| Crystal | Symmetry | Functional | Formation energy [eV/atom] |
|---|---|---|---|
| ZnGaSe₂ | P4/nmm | r2SCAN+rVV10 | -0.48 |